{"compound": "Ca2PbBr6", "space_group": "C2/m", "system": "+2.4% biaxial strain in the (001) plane, other dimensions held", "method": "RS-DDH+SOC", "calculated smallest direct gap [eV]": 4.714}